First-principles data

Task: estimate the LAK on r²SCAN geometries result for an In atom (neighbours O at 2.06, 2.07, 2.11, 2.16 and 2.33 Å; nearest metal In at 3.02 Å; 4.61 Å from the defect) at an O vacancy holding one H (charge 0; as H on metal; the missing O was bonded to 1 In, 1 Ga and 1 Zn; nearest metals Zn at 1.7 Å, Ga at 1.8 Å, In at 2.3 Å, Zn at 3.4 Å and Zn at 3.5 Å) in amorphous In-Ga-Zn-O (In:Ga:Zn = 5:1:6) (remark: not checked against measurements; a learned potential made the glass; it may ionize in a larger cell; the isotropic part lacks core polarization; this form is never the stable one in HSE06).
Answer: ¹¹⁵In isotropic hyperfine coupling constant 46.1 MHz, smallest-magnitude eigenvalue of the In-115 hyperfine matrix 45.3 MHz, middle eigenvalue of the In-115 hyperfine matrix (ordered by magnitude) 45.8 MHz and largest-magnitude principal value of the ¹¹⁵In hyperfine tensor 47.2 MHz

Q: What does LAK on r²SCAN geometries give for an In atom (neighbours O at 2.03, 2.07, 2.10 and 2.15 Å; nearest metal In at 3.21 Å; 2.39 Å from the defect) at an O vacancy holding one H (charge 0; as H on metal; the missing O was bonded to 2 In and 1 Ga; nearest metals In at 2.1 Å, Ga at 2.2 Å, In at 2.4 Å, Zn at 3.8 Å and In at 3.9 Å) in amorphous In-Ga-Zn-O (In:Ga:Zn = 10:1:1) (remark: not checked against measurements; a learned potential made the glass; it may ionize in a larger cell; the isotropic part lacks core polarization; this form is never the stable one in HSE06)?
A: The ¹¹⁵In isotropic hyperfine coupling constant is 145 MHz, the smallest-magnitude eigenvalue of the In-115 hyperfine matrix is 127 MHz, the middle eigenvalue of the In-115 hyperfine matrix (ordered by magnitude) is 130 MHz and the largest-magnitude principal value of the ¹¹⁵In hyperfine tensor is 178 MHz.

Q: What does LAK on r²SCAN geometries give for an In atom (neighbours O at 2.12, 2.12, 2.31 and 2.32 Å; nearest metal Zn at 3.01 Å; 1.96 Å from the defect) with the most spin in its sphere at an O vacancy holding one H (charge 0; as H on metal; the missing O was bonded to 2 In and 2 Zn; nearest metals In at 2.0 Å, Zn at 2.1 Å, In at 2.2 Å, Zn at 2.2 Å and Zn at 3.5 Å) in amorphous In-Ga-Zn-O (In:Ga:Zn = 1:1:2) (remark: not checked against measurements; a learned potential made the glass; the isotropic part lacks core polarization; this form is never the stable one in HSE06)?
A: The ¹¹⁵In isotropic hyperfine coupling constant is 6120 MHz, the smallest-magnitude eigenvalue of the In-115 hyperfine matrix is 6015 MHz, the middle eigenvalue of the In-115 hyperfine matrix (ordered by magnitude) is 6017 MHz and the largest-magnitude principal value of the ¹¹⁵In hyperfine tensor is 6327 MHz.

Q: What does DFT (r2SCAN) give for an In atom (neighbours O at 2.13, 2.14, 2.17 and 2.38 Å; nearest metal Zn at 3.06 Å; 2.32 Å from the defect) with the most spin in its sphere at an O vacancy holding one H (charge 0; as H on metal; the missing O was bonded to 2 In and 2 Zn; nearest metals Zn at 1.9 Å, In at 2.3 Å, In at 2.3 Å, Zn at 2.5 Å and Zn at 3.1 Å) in amorphous In-Ga-Zn oxide (In:Ga:Zn = 3:1:1) (remark: not checked against measurements; a learned potential made the glass; it may ionize in a larger cell; this method's Ga and In couplings were 30 to 70% too small in two measured radicals; the isotropic part lacks core polarization; this form is never the stable one in HSE06)?
A: The ¹¹⁵In isotropic hyperfine coupling constant is 4504 MHz, the smallest-magnitude eigenvalue of the In-115 hyperfine matrix is 4429 MHz, the middle eigenvalue of the In-115 hyperfine matrix (ordered by magnitude) is 4433 MHz and the largest-magnitude principal value of the ¹¹⁵In hyperfine tensor is 4648 MHz.

Task: estimate the LAK on r²SCAN geometries result for an In atom (neighbours O at 2.11, 2.14, 2.19, 2.24, 2.27 and 2.40 Å; nearest metal Ga at 2.93 Å; 4.45 Å from the defect) at an O vacancy holding one H (charge 0; as H on metal; the missing O was bonded to 1 In and 2 Ga; nearest metals In at 2.1 Å, Ga at 2.1 Å, Ga at 2.2 Å, Ga at 3.1 Å and In at 3.4 Å) in amorphous indium gallium oxide with an atomic In:Ga ratio of 1:1 (remark: not checked against measurements; a learned potential made the glass; the isotropic part lacks core polarization; this form is never the stable one in HSE06).
Answer: ¹¹⁵In isotropic hyperfine coupling constant 68.9 MHz, smallest-magnitude eigenvalue of the In-115 hyperfine matrix 66.5 MHz, middle eigenvalue of the In-115 hyperfine matrix (ordered by magnitude) 66.7 MHz and largest-magnitude principal value of the ¹¹⁵In hyperfine tensor 73.4 MHz

Task: estimate the LAK on r²SCAN geometries result for an In atom (neighbours O at 2.05, 2.14 and 2.16 Å; H at 1.91 Å; nearest metal Zn at 2.81 Å; 1.48 Å from the defect) at an O vacancy holding one H (charge 0; as H on metal; the missing O was bonded to 1 In, 1 Ga and 1 Zn; nearest metals In at 1.5 Å, Ga at 1.8 Å, Zn at 2.2 Å, Zn at 3.4 Å and Zn at 3.5 Å) in InGaZnO₄ in a low-density amorphous state at 5.24 g/cm³ (remark: not checked against measurements; a learned potential made the glass; the isotropic part lacks core polarization; this form is never the stable one in HSE06).
Answer: ¹¹⁵In isotropic hyperfine coupling constant 667 MHz, smallest-magnitude eigenvalue of the In-115 hyperfine matrix 603 MHz, middle eigenvalue of the In-115 hyperfine matrix (ordered by magnitude) 619 MHz and largest-magnitude principal value of the ¹¹⁵In hyperfine tensor 779 MHz

Task: estimate the HSE06 on r²SCAN geometries result for the metal with the most spin at an O vacancy holding one H (charge 0; with one electron trapped on metals) in amorphous In-Ga-Zn-O (In:Ga:Zn = 2:3:1) (remark: not checked against measurements; a learned potential made the glass; this method's Ga and In couplings were 30 to 70% too small in two measured radicals; the isotropic part lacks core polarization; such forms are almost never the stable ones; some sites may ionize in a larger cell; some sites aren't minima in HSE06).
Answer: a_iso(¹¹⁵In), mean of 9 In sites 4165 MHz, Fermi-contact term of the ¹¹⁵In hyperfine interaction (lowest value among 9 sites where that atom is In) 1828 MHz, isotropic ¹¹⁵In HFCC (maximum over 9 sites with In as that atom) 8234 MHz and 1σ dispersion of A_iso(¹¹⁵In) among 9 sites where that is In 2235 MHz

Task: estimate the LAK on r²SCAN geometries result for an In atom (neighbours O at 2.02, 2.11, 2.19 and 2.22 Å; H at 1.86 Å; nearest metal Zn at 2.85 Å; 1.86 Å from the defect) at an O vacancy holding one H (charge 0; as H on metal; the missing O was bonded to 1 In, 1 Ga and 1 Zn; nearest metals Ga at 2.1 Å, Zn at 2.2 Å, In at 2.2 Å, Zn at 3.3 Å and Zn at 3.5 Å) in amorphous In-Ga-Zn-O (In:Ga:Zn = 1:3:6) (remark: not checked against measurements; a learned potential made the glass; it may ionize in a larger cell; the isotropic part lacks core polarization; this form is never the stable one in HSE06).
Answer: ¹¹⁵In isotropic hyperfine coupling constant 183 MHz, smallest-magnitude eigenvalue of the In-115 hyperfine matrix 173 MHz, middle eigenvalue of the In-115 hyperfine matrix (ordered by magnitude) 174 MHz and largest-magnitude principal value of the ¹¹⁵In hyperfine tensor 200 MHz